| formula | space group | system | method | result |
|---|---|---|---|---|
| H4Pb2CuO4I2 | P4mm | - | LC-ωPBE | maximum local spin moment 0.728 μB; median optical transition energy E_med 13.40 eV |
| Ba3IrO6 | C2/m | +2.4% equibiaxial strain in (010) | vdW-DF-cx | maximum local spin moment 1.442 μB |
| LiVPO5 | Aem2 | - | PBEsol | maximum local spin moment 0.974 μB; structural energy difference relative to the Pnma form 37.66 meV/atom |
| FeTeCl7 | P1 | external pressure of 4 GPa | r2SCAN | maximum local spin moment 3.835 μB |